Simulation summary

compound, space group, system, theory, calculated E_gap [eV], expt.
ZnSe, P4/nmm, "2D form, 4L", PBE+D3, 1.75, ZnSe (F-43m): band gap = 2.7 eV (p-type)
GaScMgO₄, R3m, -, revTPSS, 3.31, -
PbSbAsO6, P312, -, HSE06@PBE, 3.22, -
O1-NiO₂, P3̄m1, "2D form, 1 ML", hybrid DFT (HSE06), 2.99, -